Computed values

PBEsol run on C15 HfV2 [Fd-3m] (remark: without LO-TO splitting) finished: highest zone-center phonon = 272 cm-1
PBE run on B2 PdAl, +0.5% (110) biaxial strain (remark: without LO-TO splitting) finished: highest zone-center phonon = 226 cm-1
LDA run on TaNiSi [F-43m] (remark: without LO-TO splitting) finished: highest zone-center phonon = 323 cm-1
PET-OMAD-S (machine-learned potential) run on Au3Ag3Sn2 [Pmm2] (remark: without LO-TO splitting) finished: highest zone-center phonon = 176 cm-1
MACE-MPA-0 (machine-learned potential) run on ordered PtGe0.5Si0.5 [Pmc21] (remark: without LO-TO splitting) finished: highest zone-center phonon = 358 cm-1
SevenNet-l3i5 (machine-learned potential) run on MnCoB8 [P2/m] (remark: without LO-TO splitting) finished: highest zone-center phonon = 874 cm-1
CHGNet 0.3.0 (machine-learned potential) run on marcasite-type ruthenium diphosphide [Pnnm], +1.5% (100) biaxial strain (remark: doubtful: it relaxed to a cell whose proportions differ from the given one's by over 8%; without LO-TO splitting) finished: highest zone-center phonon = 247 cm-1
PBE run on MnNiH4 [Cmmm] (remark: without LO-TO splitting) finished: highest zone-center phonon = 1514 cm-1